Calculated properties

r²SCAN+rVV10 run on Ge(111), with one H on each top Ge atom, after adsorbing 7.2 O per nm², 1.25 nm² cell (remark: from a provisional projection) finished: mean ICOHP of O–Ge pairs for added O bonded to 1 Ge and 1 H = -7.05 eV, mean oxygen–germanium bond order ICOBI for newly added oxygen bonded to 1 germanium and 1 hydrogen = 0.81, average O–H ICOHP of added O atoms bonded to 1 Ge and 1 H = -9.11 eV, average O–H bond order (ICOBI) for added O coordinated to 1 Ge and 1 H = 0.81